Simulation summary

strontium calcium gallium germanide (Sr2CaGa2Ge2) (No. 71), (010) surface plane, 6.9 Å thick | optB88-vdW | work function 3.46 eV
TiPt9Cu2 (P4/mmm), neutral Pt vacancy (site 4 of 4), 48-atom cell, from the pure elements | MS-B86bl (remark: doubtful: it includes the strain energy of another functional's geometry) | formation energy 2.04 eV
intermetallic SrSn4 (No. 63), (110) surface plane, 18.3 Å thick | PET-MAD-S 1.6 (machine-learned potential) | surface energy 0.48 J/m²
niobium aluminum carbide (Nb4AlC3) (No. 194), P-for-C substitution (P_C) (site 1 of 2), P doping level: 16.7% | HISS | density of states within about 0.4 eV of the Fermi level 0.318 states/eV per atom
strontium lead selenide (Sr4PbSe5) (No. 87), (100) surface plane, 4.9 Å thick | r²SCAN | surface energy 0.56 J/m²
Sr3As2P (P-62m) | MACE-MPA-0 (machine-learned potential) | bulk modulus 42 GPa
δ-Pd2Al3 (No. 164), Cu-for-Pd substitution (Cu_Pd), on 1 of 18 sublattice sites | vdW-DF-cx (remark: doubtful: it includes the strain energy of another functional's geometry) | substitution energy 1.29 eV
intermetallic ScPdIn2 (No. 63), (001) surface plane, 10.9 Å thick | PBEsol | density of states within about 0.2 eV of the Fermi level 0.611 states/eV per atom
hafnium zirconium sulfide (HfZrS6) (No. 6) | GLLB-SC | mean electron effective mass 0.75 electron masses
intermetallic TaIr7 (No. 225), neutral antisite Ta on the Ir sublattice (Ta_Ir) (next to 12 Ir), 32-site supercell | r²SCAN | mean outward shift of the defect site's first shell of neighbours 0.011 Å | largest shift of a host atom 0.011 Å
platinum telluride (PtTe) (No. 166) | optB88-vdW | density of states within about 0.4 eV of the Fermi level 0.468 states/eV per atom
ScTi4In5 (P4/mmm) | HSE06 (remark: doubtful) | net magnetic moment 0.22 μB per atom
Ca2TiGeO6 (I4/m) | MACE-MPA-0 (machine-learned potential) | highest zone-centre vibration of the computed cell 785.3 cm⁻¹
Sr2Au2Ge3 (P21/m), neutral Au interstitial, 28-atom cell, from the pure elements | MACE-MPA-0 (machine-learned potential) | formation energy 0.72 eV
intermetallic Mn2Fe3Pd3Ni2 (No. 99), (110) surface plane, 5.7 Å thick | SevenNet-0 (machine-learned potential) (remark: not the ground state) | surface energy 1.37 J/m²
Eu2H3Br (No. 164) | HSEsol | computed band gap 0.84 eV